orthorhombic CaCu (space group Cmcm) by DFT-r2SCAN => ħω_p 5.00 eV, root-mean-square Fermi velocity 6.60 ×10⁵ m/s, resistivity–mean free path product (ρλ) 13.9 ×10⁻¹⁶ Ω m², min. plasma freq. 4.00 eV, max. plasma freq. 6.22 eV, resistivity scaling figure of merit ρλ for the best axis 9.52 ×10⁻¹⁶ Ω m²
CuSeO4 (space group Pnma) by DFT-r2SCAN (remark: Some of its fitted couplings may be false, so none of these values can be relied on) => average spin moment per Cu atom including induced moments 1 Bohr magnetons
tetragonal PtGaCrO6 (space group P4_2nm) by DFT-r2SCAN => magnitude of the Pt spin magnetic moment with spin-orbit coupling 0.17 Bohr magnetons, magnitude of the Cr spin magnetic moment with spin-orbit coupling 1.53 Bohr magnetons, net spin moment μS from a spin-orbit calculation 1.03 μB per formula unit
monoclinic CaRh2Sb2 (space group C2/m) by DFT-r2SCAN => zz component of the Sb electric-field-gradient tensor in its principal axis system 23.7 ×10²¹ V/m², asymmetry parameter of the electric field gradient at Sb 0.15, Sb NQCC (absolute value) 311 MHz, maximum antimony nuclear quadrupole resonance (NQR) frequency 92.9 MHz
BaSrCrAmO6 (space group C2/c) by r2SCAN+U => hole effective mass at 20° from the normal to the ab plane 1.9 mₑ, valence-band hole effective mass at an angle of 20° to a 2.0 mₑ
KMnVBr6 (space group C2/c) by r2SCAN+U+rVV10 => formation energy from the elements -1.31 eV atom⁻¹
tetragonal NiRh2Zn (space group I-4m2) by DFT-HSE06 => theoretical bandgap 0.00 eV
PtTi6N4 (space group Cmcm) by DFT-r2SCAN => mean atomic volume 11.4 Å3/atom
triclinic C10H18O4Pb (space group P-1) by r2SCAN+rVV10 => b-axis hole effective mass 1.1 mₑ, a-axis hole effective mass 32 mₑ
EuCdBi2 (space group I4/mmm), 151Eu Mössbauer spectrum by r2SCAN+rVV10 => isomer shift at Eu nuclei (EuF3 standard) -11.0 mm/s, Eu Mössbauer quadrupole coupling constant e²qQ 3.54 mm/s, zz component of the Eu electric-field-gradient tensor in its principal axis system 2.81 ×10²¹ V/m², asymmetry parameter of the electric field gradient at Eu 0.00
cubic NbMo15 (space group Pm-3m) by DFT-r2SCAN => formation energy from the elements -0.03 eV atom⁻¹
hexagonal BaPd3Au2 (space group P6/mmm) by DFT-r2SCAN => mean atomic volume 20.5 Å3/atom
tetragonal SrLa4Pt4 (space group I4/m) by DFT-r2SCAN => unscreened Drude ħω_p 3.11 eV, minimum Drude plasma frequency over polarization directions 2.59 eV, lowest plasmon energy 11.10 eV, LSPR quality factor −ε′/ε″ (λ = 633 nm) 0.83, solar energy absorption of an opaque layer 45 %, T_lum (film thickness 10 nm) 51 %
tetragonal Ca2Pd3AuAl4 (space group P-4m2) by DFT-r2SCAN (remark: metallic, and in good metals electrons carry most of the heat) => B/G 4.70, longitudinal elastic wave velocity (vl) 4.42 km/s, transverse acoustic velocity 1.80 km/s, average acoustic velocity 2.04 km/s, Debye temperature 226 K, κ_min 0.62 W/m·K
triclinic Mg2In4Bi3 (space group P-1) by r2SCAN+rVV10 => elastic constant C24 -2.3 GPa, elastic constant C25 1.8 GPa, elastic constant C26 8.0 GPa, elastic constant C34 -4.7 GPa, elastic constant C35 5.4 GPa, elastic constant C36 5.0 GPa
orthorhombic Ba3Ag8Zn3 (space group Immm) by DFT-r2SCAN => hyperbolic window width 0.00 eV, mean ε2 over 800–2500 nm (interband only, no Drude term) 42
Sr3CaPa2N6 (space group C2/m) by DFT-r2SCAN => electron effective mass for density of states calculations 0.72 mₑ, Nc at 300 K 1.5e+19 per cm³, splitting between the lowest and second-lowest conduction bands 0.54 eV, hole effective mass mh* 2.2 mₑ, mdh* 4.6 mₑ, effective valence band density of states (300 K) 2.5e+20 per cm³
trigonal KCuMn2Br8 (space group P-3) by r2SCAN+U+rVV10 => electron occupation of the 3p subshell per potassium atom 6.0, centroid of the occupied K 3p PDOS (EF = 0) -12.70 eV, electron occupation of the 3d subshell per copper atom 9.4, centroid of the occupied Cu 3d PDOS (EF = 0) -3.18 eV, electron occupation of the 3d subshell per manganese atom 5.2, centroid of the occupied Mn 3d PDOS (EF = 0) -3.40 eV
Ca2Mg5As3N2 (space group I4/mmm) by DFT-r2SCAN => incompressibility 76 GPa
tetragonal CaMg30ZnO32 (space group P4/mmm) by r2SCAN with spin–orbit coupling => bandgap (r2SCAN, SOC included) 5.22 eV
trigonal Al2WO6 (space group P-31m) by r2SCAN with spin–orbit coupling => spin-orbit-induced spin splitting in the valence band 0.00 meV, valence-band spin-splitting constant 0.00 eV Å, spin-orbit-induced spin splitting in the conduction band 0.00 meV, spin-splitting coefficient αCB 0.00 eV Å
PrOs4P12 (space group Im-3), 189Os Mössbauer spectrum by DFT-r2SCAN => Os isomer shift relative to a ¹⁸⁹Ir source 0.02 mm/s
Ba2GaMoO6 (space group I4/mmm) by r2SCAN+U => electron occupation of the 4d subshell per molybdenum atom 3.6, DOS-weighted average of E − E_VBM over occupied Mo 4d states -4.83 eV, electron occupation of the 2p subshell per oxygen atom 5.1, DOS-weighted average of E − E_VBM over occupied O 2p states -3.46 eV
tetragonal La2Ir4InSn3 (space group P-4m2) by DFT-r2SCAN => electron occupation of the 5d subshell per lanthanum atom 2.0, centroid of the occupied La 5d PDOS (EF = 0) -2.55 eV, electron occupation of the 4f subshell per lanthanum atom 0.2, centroid of the occupied La 4f PDOS (EF = 0) -1.72 eV, electron occupation of the 5d subshell per iridium atom 8.2, centroid of the occupied Ir 5d PDOS (EF = 0) -2.52 eV